crystal, space group, system, theory, remark, result
alpha-alumina, R-3c, "pair made of the O self-interstitial and a Hf atom occupying an Al lattice site (O(i)–Hf(Al)), charge +1, C1 symmetry", PBEsol at r2SCAN's lattice, -, oxygen–oxygen bond distance in the defect centre 1.420 Å
"dried amorphous SiO2, with strained, exposed Si and 1.4 free OH per nm²", -, "O atom (bonded to O and Si of the surface) of adsorbed atomic O, coverage 0.69 per nm²", r2SCAN+rVV10, "one small patch, and a learned potential made the glass; the surface is metastable, as it has a lower form; a bond of the surface opens", O–O bond length to the surface 1.49 Å; oxygen–silicon bond distance to the surface 1.67 Å; z coordinate relative to the highest non-hydrogen atom of the slab without adsorbate -0.1 Å